formula, space group, system, functional, remark, result
EuY2Sc2HfO8(O2)2, Cm, -, DFT-r2SCAN, the magnetic order is undecided, maximum on-site magnetic moment 6.00 μB; magnetization 0.00 T
Cu3MoO4, P-1, -, r2SCAN+U, -, maximum on-site magnetic moment 1.09 μB; magnetization 0.00 T
Y6O6(CN2)2Te, P-3m1, H interstitial defect, "the study of a defect (r2SCAN, against HSE06's band edges)", -, "energy of formation of the defect with the Fermi energy at the gap centre, in the growth limit that favours it 0.31 eV"
LiPb3SiS4Br3, P63, -, DFT-HSE06, -, mean atomic volume 26.6 Å3/atom